Relaxed structures from a DFT study of these cases:
- an O vacancy with added NH near the interface of amorphous SiO2 on β-Ga2O3(-201)
- an O vacancy near the interface of amorphous SiO2 on β-Ga2O3(-201)

They can include metastable forms and reference structures, such as a clean host or a free molecule. Learned potentials proposed many of the starting structures, and made any amorphous part.

A periodic cell (Ga60HNO155Si33, charge +1, net moment 1 μB), relaxed in HSE06:
250
Lattice="10.5862 0 0 0.3246 10.5813 0 0 0 27.0751" pbc="T T T"
Ga 4.099 6.844 0.3
Ga 7.991 0.612 0.362
Ga 10.255 2.914 0.652
Ga 1.748 4.782 0.692
O 9.77 1.135 0.848
O 3.498 5.185 0.851
O 5.813 7.193 0.917
O 8.042 9.42 0.907
O 1.415 3.05 1.127
O 8.966 6.556 1.056
O 2.064 0.342 1.222
Ga 6.373 8.856 1.319
O 10.758 8.905 1.274
O 6.938 1.652 1.411
O 3.035 8.014 1.386
O 4.108 2.397 1.489
O 6.283 4.492 1.474
O 5.136 10.127 1.54
O 9.062 3.877 1.592
O 0.827 5.993 1.703
Ga 4.545 4.107 2.213
Ga 0.139 0.101 2.277
Ga 5.314 1.232 2.332
Ga 7.431 3.248 2.296
Ga 6.569 6.122 2.336
Ga 9.024 8.484 2.279
Ga 2.466 2.114 2.407
Ga 1.477 7.569 2.417
Ga 3.515 9.63 2.41
Ga 9.678 5.484 2.537
O 7.187 8.028 2.982
O 0.774 1.543 3.315
O 1.698 9.331 3.331
O 9.517 10.076 3.271
O 2.966 3.7 3.4
O 5.064 5.699 3.39
O 10.017 7.306 3.422
O 3.469 0.763 3.465
O 5.775 2.887 3.46
O 7.942 5.346 3.457
O 6.352 0.131 3.657
O 8.513 2.299 3.67
O 10.696 4.403 3.746
O 4.518 8.567 3.688
O 2.3 6.562 3.796
Ga 8.024 0.623 4.172
Ga 10.213 2.701 4.192
Ga 1.826 4.841 4.214
Ga 4.028 6.896 4.247
Ga 6.178 9.072 4.25
Ga 1.537 9.433 5.216
Ga 3.408 0.946 5.3
Ga 5.593 3.079 5.261
Ga 7.769 5.226 5.289
Ga 9.924 7.332 5.28
O 5.082 1.419 5.895
O 7.27 3.563 5.885
O 9.447 5.668 5.905
O 1.012 7.79 5.859
O 3.202 9.858 5.861
O 0.057 0.037 6.033
O 6.587 6.411 6.043
O 8.727 8.517 6.023
O 7.887 0.721 6.063
O 2.255 2.141 6.098
O 10.083 2.814 6.072
O 4.441 4.252 6.086
O 1.667 4.922 6.086
O 3.847 7.04 6.095
O 6.017 9.176 6.082
Ga 2.071 6.679 7.049
Ga 9.391 10.046 7.039
Ga 6.094 0.363 7.12
Ga 0.692 1.566 7.077
Ga 8.297 2.463 7.074
Ga 2.883 3.681 7.09
Ga 10.499 4.553 7.087
Ga 5.048 5.793 7.075
Ga 7.198 7.932 7.095
Ga 4.228 8.81 7.098
O 9.495 1.225 8.094
O 1.075 3.324 8.149
O 3.257 5.428 8.081
O 0.534 6.087 8.126
O 5.443 7.562 8.071
O 2.683 8.2 8.105
O 7.596 9.695 8.106
O 4.853 10.36 8.133
O 6.766 1.881 8.189
O 8.943 3.958 8.166
O 6.07 4.734 8.35
O 8.228 6.84 8.323
O 10.402 8.965 8.274
O 1.69 0.502 8.352
O 3.893 2.639 8.386
Ga 9.934 7.282 8.823
Ga 5.578 3.067 8.948
Ga 7.767 5.155 8.885
Ga 1.514 9.39 8.85
Ga 3.37 0.965 8.95
Ga 9.376 1.32 9.927
Ga 3.049 5.582 9.901
Ga 5.258 7.699 9.902
Ga 0.884 3.451 10.005
Ga 7.413 9.852 9.965
O 4.744 6.019 10.417
O 6.946 8.136 10.449
O 9.137 10.252 10.429
O 0.437 1.776 10.587
O 2.566 3.938 10.561
O 9.8 7.303 10.687
O 4.154 8.91 10.658
O 1.317 9.431 10.694
O 3.241 1.186 10.802
O 7.602 5.203 10.767
O 1.982 6.79 10.757
O 5.98 0.397 10.921
O 5.511 3.211 10.85
O 10.307 4.577 10.949
O 8.34 2.265 11.245
Ga 7.967 7.043 11.6
Ga 10.22 9.163 11.6
Ga 5.671 4.998 11.666
Ga 0.469 6.173 11.697
Ga 2.661 8.357 11.747
Ga 1.497 0.707 11.906
Ga 3.5 2.877 11.864
Ga 4.673 10.357 11.861
Ga 6.496 1.903 12.017
Ga 8.718 4.143 12.015
O 8.649 8.642 12.465
O 10.401 0.155 12.641
O 6.347 6.44 12.624
O 2.965 10.014 12.659
O 4.218 4.408 12.802
O 0.7 7.855 12.831
Ga 9.142 1.385 12.924
O 4.728 1.591 12.866
O 1.974 2.32 12.902
O 1.435 5.141 12.99
O 8.949 5.954 12.952
O 3.651 7.271 12.987
N 7.059 3.533 13.197
O 5.687 9.378 13.186
O 9.701 3.073 13.345
O 7.495 0.731 13.374
Ga 7.477 9.499 13.533
Ga 3.098 5.673 13.592
Ga 0.853 3.53 13.722
Ga 5.379 7.627 13.722
H 4.637 1.583 13.823
Si 8.407 6.575 14.428
O 7.363 7.834 14.507
Si 0.558 7.876 14.466
Si 7.022 3.852 14.947
O 0.882 9.369 14.949
O 1.655 6.83 15.041
O 9.767 7.238 15.038
O 7.8 5.264 15.203
O 0.758 4.172 15.43
O 4.818 7.246 15.402
O 5.501 3.938 15.537
O 7.692 2.541 15.62
O 3.15 5.137 15.641
O 9.281 0.379 15.658
Si 1.507 5.477 15.948
Si 0.511 10.419 16.116
O 1.178 1.117 16.305
O 3.241 2.774 16.428
Si 4.171 4.089 16.437
Si 8.137 1.232 16.46
Si 4.864 8.027 16.773
O 6.869 0.33 16.913
O 3.923 9.37 16.85
O 6.393 8.47 17.142
Si 2.132 1.982 17.317
O 0.948 5.92 17.364
O 0.54 9.523 17.442
O 8.925 1.673 17.782
O 4.468 4.572 17.948
O 4.267 7.133 18
Si 6.762 9.767 18.023
O 3.055 1.045 18.221
O 8.117 4.115 18.193
O 1.302 2.924 18.338
Si 3.825 10.096 18.311
O 9.155 6.398 18.711
Si 4.881 5.902 18.828
O 6.484 6.092 18.798
Si 10.774 6.252 18.761
O 5.376 10.102 18.844
Si 8.459 2.712 18.91
Si 1.01 9.186 18.952
O 8.005 9.503 19.029
Si 7.911 5.439 19.11
O 2.596 9.436 19.154
O 0.772 7.637 19.294
O 7.078 2.201 19.589
Si 0.639 3.432 19.742
O 0.57 5.042 19.736
O 10.56 10.075 19.833
O 9.731 2.831 19.889
O 4.32 5.894 20.338
Si 9.014 9.784 20.276
O 7.899 4.951 20.646
O 8.12 0.447 21.107
Si 6.953 1.546 21.078
O 1.438 3.044 21.061
O 5.506 0.869 21.302
O 9.112 8.549 21.317
O 3.33 10.283 21.739
Si 4.404 5.586 21.947
Si 7.306 4.342 22.033
O 7.336 2.725 22.107
Si 4.152 0.812 22.185
O 3.565 2.295 22.196
O 5.745 4.718 22.169
O 3.044 4.793 22.343
Si 2.359 3.333 22.351
O 0.894 8.797 22.542
Si 9.836 8.656 22.771
Si 2.174 9.782 22.826
O 4.524 6.874 22.922
O 8.275 4.925 23.173
O 1.202 0.591 23.297
O 9.288 10.004 23.501
O 9.332 7.346 23.576
O 4.565 0.504 23.713
O 1.479 3.099 23.717
O 3.065 9.191 24.031
Si 8.275 6.228 24.128
O 6.74 6.653 24.242
Si 0.931 1.725 24.388
Si 5.227 7.177 24.384
O 9.939 1.604 24.734
O 5.522 8.755 24.675
Si 4.403 9.887 24.659
Si 9.001 0.255 24.883
O 7.685 0.746 25.646
O 8.712 5.811 25.608
O 4.293 6.659 25.581
O 1.675 1.431 25.811
O 9.912 9.716 25.922
O 4.074 10.464 26.136
O 0.224 7.242 26.317
O 1.788 9.385 26.334
Si 2.252 0.173 26.666
O 10.699 4.648 26.722
Si 0.358 8.793 26.697
Si 9.778 6.054 26.769

A periodic cell (Ga60HNO155Si33), relaxed in HSE06:
250
Lattice="10.5862 0 0 0.3246 10.5813 0 0 0 27.0751" pbc="T T T"
Ga 4.1 6.848 0.307
Ga 7.989 0.608 0.373
Ga 10.253 2.91 0.666
Ga 1.748 4.781 0.698
O 9.77 1.129 0.845
O 3.5 5.182 0.837
O 5.816 7.192 0.922
O 8.039 9.415 0.909
O 1.42 3.042 1.113
O 8.965 6.554 1.058
O 2.068 0.338 1.217
Ga 6.371 8.854 1.344
O 10.757 8.905 1.273
O 6.932 1.651 1.412
O 3.033 8.014 1.387
O 4.109 2.392 1.49
O 6.282 4.487 1.476
O 5.131 10.125 1.542
O 9.057 3.878 1.59
O 0.824 5.998 1.696
Ga 4.545 4.102 2.22
Ga 0.14 0.093 2.284
Ga 5.31 1.227 2.346
Ga 7.428 3.244 2.307
Ga 6.568 6.116 2.343
Ga 9.025 8.48 2.286
Ga 2.466 2.109 2.408
Ga 1.481 7.561 2.432
Ga 3.518 9.623 2.425
Ga 9.678 5.483 2.547
O 7.191 8.021 2.988
O 0.773 1.544 3.302
O 1.701 9.326 3.335
O 9.515 10.073 3.268
O 2.962 3.7 3.389
O 5.061 5.694 3.387
O 10.022 7.303 3.425
O 3.468 0.757 3.468
O 5.772 2.88 3.465
O 7.94 5.339 3.459
O 6.358 0.111 3.65
O 8.521 2.285 3.656
O 10.708 4.392 3.732
O 4.531 8.551 3.685
O 2.313 6.548 3.791
Ga 8.024 0.617 4.182
Ga 10.214 2.697 4.199
Ga 1.831 4.833 4.233
Ga 4.035 6.886 4.271
Ga 6.183 9.06 4.274
Ga 1.54 9.422 5.234
Ga 3.404 0.936 5.313
Ga 5.586 3.076 5.274
Ga 7.763 5.227 5.302
Ga 9.923 7.332 5.293
O 5.085 1.404 5.882
O 7.273 3.553 5.867
O 9.453 5.657 5.884
O 1.02 7.772 5.851
O 3.212 9.84 5.857
O 0.049 0.036 6.017
O 6.575 6.413 6.037
O 8.715 8.518 6.009
O 7.882 0.72 6.06
O 2.247 2.141 6.083
O 10.081 2.811 6.066
O 4.43 4.253 6.082
O 1.673 4.918 6.095
O 3.846 7.031 6.11
O 6.01 9.162 6.097
Ga 9.381 10.046 7.042
Ga 6.086 0.364 7.138
Ga 0.684 1.565 7.077
Ga 8.284 2.464 7.087
Ga 2.877 3.677 7.106
Ga 10.491 4.549 7.096
Ga 5.045 5.784 7.102
Ga 2.074 6.668 7.082
Ga 7.19 7.926 7.116
Ga 4.23 8.796 7.133
O 9.493 1.221 8.085
O 1.07 3.318 8.144
O 8.935 3.96 8.15
O 3.268 5.422 8.114
O 0.524 6.085 8.116
O 5.439 7.535 8.105
O 2.673 8.2 8.104
O 7.595 9.695 8.104
O 4.845 10.358 8.13
O 6.75 1.885 8.179
O 10.406 8.951 8.242
O 1.691 0.489 8.325
O 6.083 4.709 8.331
O 8.24 6.821 8.293
O 3.891 2.62 8.359
Ga 9.93 7.281 8.825
Ga 1.505 9.388 8.85
Ga 7.765 5.151 8.909
Ga 3.36 0.96 8.95
Ga 5.561 3.063 8.977
Ga 9.391 1.3 9.931
Ga 0.88 3.445 10.014
Ga 3.132 5.538 9.967
Ga 5.296 7.598 9.973
Ga 7.421 9.846 9.98
O 6.987 8.115 10.41
O 9.167 10.214 10.388
O 4.826 5.914 10.51
O 0.467 1.748 10.556
O 2.569 3.899 10.551
O 9.826 7.305 10.677
O 4.197 8.858 10.675
O 1.329 9.406 10.684
O 3.245 1.148 10.791
O 5.437 3.149 10.841
O 7.649 5.222 10.76
O 2.018 6.752 10.775
O 6.007 0.386 10.945
O 10.307 4.556 10.953
O 8.367 2.232 11.223
Ga 7.969 7.032 11.598
Ga 10.228 9.152 11.601
Ga 0.464 6.157 11.686
Ga 2.676 8.344 11.738
Ga 3.531 2.86 11.847
Ga 1.508 0.703 11.906
Ga 5.783 4.869 11.918
Ga 4.692 10.347 11.857
Ga 6.509 1.944 12.054
Ga 8.685 4.12 12.059
O 8.645 8.646 12.448
O 10.403 0.152 12.624
O 6.351 6.526 12.617
O 2.972 10.002 12.647
O 4.143 4.396 12.832
O 0.699 7.856 12.83
Ga 9.142 1.389 12.918
O 4.724 1.572 12.872
O 1.99 2.306 12.89
O 8.968 5.974 12.943
N 6.968 3.654 13.046
O 1.402 5.149 13.005
O 3.637 7.289 13.02
O 5.686 9.402 13.216
O 9.735 3.056 13.347
O 7.507 0.725 13.385
Ga 7.484 9.5 13.533
Ga 3.07 5.684 13.572
Ga 0.873 3.515 13.714
Ga 5.373 7.651 13.726
H 4.605 1.558 13.825
Si 8.403 6.582 14.415
Si 0.552 7.874 14.462
O 7.387 7.864 14.535
Si 6.991 3.858 14.768
O 1.653 6.839 15.048
O 9.77 7.227 15.044
O 0.871 9.37 14.952
O 7.779 5.257 15.14
O 0.79 4.155 15.435
O 4.835 7.259 15.414
O 7.653 2.557 15.523
O 5.495 3.942 15.474
O 9.277 0.405 15.635
O 3.155 5.162 15.658
Si 1.514 5.477 15.943
Si 0.5 10.442 16.096
O 1.176 1.137 16.284
Si 8.112 1.282 16.387
O 3.258 2.787 16.423
Si 4.197 4.102 16.4
Si 4.869 8.044 16.776
O 3.925 9.388 16.848
O 6.865 0.361 16.886
O 6.392 8.495 17.159
Si 2.13 2.009 17.291
O 0.936 5.921 17.357
O 0.533 9.566 17.439
O 8.896 1.736 17.714
O 4.512 4.585 17.919
O 4.264 7.154 18.006
Si 6.762 9.812 18.005
O 3.031 1.065 18.214
O 8.085 4.153 18.195
O 1.302 2.95 18.321
Si 3.823 10.123 18.299
Si 10.771 6.27 18.747
O 9.152 6.426 18.716
Si 4.883 5.912 18.812
O 6.481 6.14 18.831
O 5.376 10.153 18.83
Si 8.44 2.737 18.871
Si 1.013 9.208 18.937
O 8.004 9.55 19.02
Si 7.905 5.472 19.115
O 2.599 9.453 19.148
O 0.774 7.656 19.274
O 7.077 2.203 19.575
Si 0.625 3.45 19.718
O 0.558 5.061 19.732
O 9.718 2.844 19.849
O 10.566 10.088 19.836
O 4.307 5.881 20.323
Si 9.017 9.805 20.266
O 7.907 4.978 20.654
O 8.131 0.465 21.112
Si 6.959 1.557 21.066
O 1.407 3.059 21.05
O 5.516 0.872 21.31
O 9.105 8.566 21.306
O 3.335 10.276 21.729
Si 4.398 5.584 21.931
Si 7.307 4.355 22.027
O 3.55 2.295 22.147
O 7.338 2.738 22.095
Si 4.148 0.817 22.17
O 5.743 4.722 22.162
Si 2.346 3.333 22.329
O 3.039 4.79 22.335
O 0.889 8.797 22.532
Si 9.83 8.662 22.76
Si 2.17 9.782 22.812
O 4.517 6.869 22.913
O 8.269 4.925 23.18
O 1.197 0.593 23.274
O 9.287 10.006 23.501
O 9.325 7.349 23.562
O 4.533 0.532 23.712
O 1.485 3.092 23.706
O 3.055 9.195 24.023
Si 8.273 6.233 24.128
O 6.737 6.657 24.24
Si 0.939 1.718 24.379
Si 5.224 7.187 24.37
O 5.525 8.771 24.62
Si 4.396 9.894 24.645
O 9.949 1.597 24.735
Si 9.006 0.252 24.888
O 8.714 5.822 25.608
O 4.297 6.692 25.58
O 7.691 0.746 25.651
O 1.695 1.415 25.792
O 9.915 9.708 25.919
O 4.081 10.444 26.133
O 0.225 7.24 26.316
O 1.79 9.378 26.33
Si 2.259 0.162 26.666
O 10.696 4.647 26.722
Si 0.36 8.789 26.701
Si 9.78 6.053 26.775

A periodic cell (Ga60HNO155Si33, charge +2), relaxed in HSE06:
250
Lattice="10.5862 0 0 0.3246 10.5813 0 0 0 27.0751" pbc="T T T"
Ga 4.124 6.846 0.331
Ga 8.025 0.601 0.371
Ga 10.304 2.898 0.63
Ga 1.784 4.782 0.669
O 9.807 1.122 0.838
O 3.535 5.18 0.87
O 5.853 7.186 0.913
O 8.089 9.409 0.915
O 8.991 6.521 1.045
O 1.46 3.054 1.123
O 2.078 0.339 1.219
Ga 6.416 8.849 1.296
O 10.778 8.887 1.264
O 6.992 1.649 1.427
O 3.073 8.018 1.401
O 4.158 2.398 1.484
O 6.339 4.49 1.468
O 5.18 10.124 1.514
O 9.127 3.853 1.6
O 0.878 5.987 1.698
Ga 4.598 4.107 2.205
Ga 0.195 0.099 2.261
Ga 5.36 1.228 2.317
Ga 7.486 3.248 2.292
Ga 6.632 6.119 2.322
Ga 9.072 8.486 2.286
Ga 2.515 2.119 2.397
Ga 1.511 7.567 2.416
Ga 3.563 9.63 2.393
Ga 9.74 5.471 2.514
O 7.241 8.018 2.977
O 0.831 1.541 3.309
O 1.749 9.33 3.327
O 9.576 10.076 3.269
O 3.528 0.758 3.447
O 3.027 3.691 3.409
O 8.009 5.341 3.448
O 5.128 5.701 3.387
O 10.084 7.304 3.417
O 5.837 2.889 3.454
O 6.403 0.131 3.653
O 8.569 2.309 3.687
O 4.57 8.577 3.687
O 0.167 4.414 3.758
O 2.354 6.57 3.802
Ga 8.081 0.625 4.148
Ga 10.278 2.705 4.175
Ga 1.89 4.844 4.202
Ga 4.087 6.9 4.23
Ga 6.238 9.066 4.231
Ga 5.687 3.081 5.248
Ga 1.632 9.425 5.205
Ga 3.5 0.943 5.277
Ga 7.867 5.219 5.272
Ga 10.024 7.319 5.273
O 5.168 1.423 5.889
O 7.361 3.566 5.895
O 9.535 5.665 5.921
O 1.101 7.792 5.875
O 3.292 9.863 5.864
O 0.156 0.025 6.042
O 7.986 0.713 6.048
O 8.833 8.506 6.026
O 2.352 2.137 6.086
O 10.189 2.813 6.071
O 4.542 4.254 6.085
O 1.767 4.928 6.088
O 6.697 6.404 6.051
O 3.945 7.045 6.093
O 6.115 9.169 6.072
Ga 8.409 2.451 7.045
Ga 9.491 10.035 7.022
Ga 6.2 0.356 7.081
Ga 0.796 1.557 7.05
Ga 2.985 3.682 7.062
Ga 10.612 4.556 7.083
Ga 5.149 5.799 7.056
Ga 2.173 6.685 7.056
Ga 7.307 7.928 7.078
Ga 4.33 8.81 7.09
O 9.605 1.231 8.091
O 3.378 5.441 8.093
O 0.637 6.09 8.133
O 5.564 7.564 8.075
O 2.784 8.213 8.105
O 7.711 9.702 8.088
O 4.964 10.359 8.118
O 6.88 1.866 8.164
O 1.223 3.339 8.15
O 9.072 3.936 8.175
O 6.172 4.735 8.339
O 8.335 6.849 8.344
O 10.479 8.978 8.309
O 1.775 0.518 8.361
O 3.978 2.643 8.368
Ga 7.878 5.146 8.811
Ga 10.047 7.281 8.843
Ga 1.604 9.399 8.829
Ga 3.474 0.96 8.909
Ga 5.68 3.047 8.885
Ga 9.501 1.386 9.911
Ga 3.27 5.611 9.913
Ga 5.465 7.692 9.906
Ga 7.544 9.91 9.925
Ga 1.158 3.456 9.99
O 4.956 6.013 10.455
O 7.137 8.188 10.459
O 9.241 10.341 10.487
O 0.546 1.851 10.612
O 2.801 3.988 10.648
O 4.336 8.913 10.626
O 7.815 5.166 10.726
O 2.171 6.845 10.712
O 9.96 7.321 10.724
O 1.431 9.441 10.691
O 3.33 1.188 10.767
O 5.614 3.179 10.765
O 6.097 0.419 10.891
O 10.655 4.652 10.968
O 8.441 2.387 11.267
Ga 6.002 4.97 11.61
Ga 8.171 7.091 11.587
Ga 10.349 9.22 11.605
Ga 2.834 8.399 11.664
Ga 3.73 2.837 11.843
Ga 9.07 4.191 11.841
Ga 0.773 6.226 11.751
Ga 4.803 10.353 11.82
Ga 1.641 0.757 11.914
Ga 6.566 1.925 12.011
O 6.531 6.507 12.54
O 10.538 0.223 12.64
O 8.835 8.654 12.566
O 3.083 10.012 12.633
O 4.779 1.454 12.836
Ga 9.272 1.462 12.892
O 2.144 2.393 12.889
O 8.999 5.875 12.942
O 3.808 7.274 12.902
O 0.778 7.822 12.899
O 4.89 4.113 12.984
O 1.803 5.267 13.134
N 6.309 3.591 13.24
O 5.811 9.407 13.181
O 7.613 0.791 13.295
O 9.855 3.165 13.268
Ga 7.593 9.549 13.514
Ga 5.535 7.638 13.646
Ga 1.045 3.642 13.689
H 4.67 1.434 13.79
Ga 3.061 6.285 14.191
Si 8.328 6.47 14.375
O 7.354 7.803 14.501
Si 0.413 7.884 14.491
O 0.649 9.392 14.942
Si 6.695 3.844 14.95
O 9.695 7.103 15.038
O 7.623 5.186 15.1
O 1.56 6.931 15.225
O 4.607 7.209 15.275
O 0.643 4.22 15.388
O 7.423 2.508 15.525
O 9.058 0.359 15.66
O 5.296 4.02 15.761
O 2.966 5.222 15.931
Si 1.294 5.483 16.072
Si 10.869 10.416 16.143
O 0.946 1.113 16.344
Si 7.904 1.242 16.423
O 3.008 2.791 16.473
Si 3.956 4.076 16.638
Si 4.674 7.959 16.724
O 3.709 9.277 16.802
O 6.665 0.299 16.885
O 6.202 8.419 17.041
Si 1.923 1.954 17.356
O 0.611 5.91 17.413
O 0.342 9.467 17.428
O 8.704 1.73 17.715
O 4.095 7.027 17.919
Si 6.58 9.703 17.97
O 2.888 0.982 18.172
O 7.952 4.159 18.204
O 4.24 4.484 18.169
Si 3.632 10.026 18.265
O 1.133 2.897 18.399
O 6.28 6.095 18.842
O 8.921 6.453 18.813
O 5.183 9.999 18.782
Si 8.268 2.732 18.89
Si 4.685 5.889 18.905
Si 10.527 6.258 18.852
Si 0.812 9.164 18.953
O 7.816 9.447 18.985
O 2.405 9.389 19.118
Si 7.706 5.446 19.164
O 0.589 7.625 19.342
O 6.891 2.213 19.558
Si 0.436 3.415 19.791
O 0.342 5.025 19.78
O 10.357 10.079 19.794
O 9.535 2.792 19.879
Si 8.817 9.754 20.25
O 4.135 5.995 20.404
O 7.71 4.917 20.677
Si 6.756 1.535 21.037
O 7.902 0.415 21.061
O 1.223 3.054 21.118
O 5.301 0.868 21.198
O 8.963 8.534 21.298
O 3.159 10.282 21.691
Si 4.243 5.6 21.998
Si 3.978 0.814 22.125
O 3.397 2.301 22.149
O 7.138 2.685 22.098
Si 7.123 4.303 22.066
O 5.565 4.696 22.181
Si 2.201 3.338 22.372
O 2.878 4.804 22.364
O 0.766 8.787 22.516
Si 9.708 8.631 22.747
Si 2.046 9.768 22.815
O 4.418 6.871 22.972
O 8.112 4.872 23.194
O 1.091 0.575 23.314
O 9.228 7.299 23.532
O 9.162 9.972 23.489
O 4.448 0.503 23.634
O 1.366 3.089 23.755
O 2.974 9.186 23.997
Si 8.187 6.19 24.132
O 6.666 6.649 24.291
Si 0.819 1.707 24.405
Si 5.157 7.189 24.409
O 5.444 8.775 24.641
Si 4.316 9.898 24.608
O 9.824 1.588 24.724
Si 8.922 0.216 24.874
O 8.696 5.769 25.59
O 4.235 6.684 25.613
O 7.619 0.676 25.675
O 1.556 1.415 25.833
O 9.916 9.7 25.887
O 4.021 10.51 26.08
O 10.791 7.227 26.288
O 1.788 9.358 26.345
Si 2.211 0.172 26.655
O 10.722 4.638 26.707
Si 9.774 6.027 26.739
Si 0.348 8.773 26.68
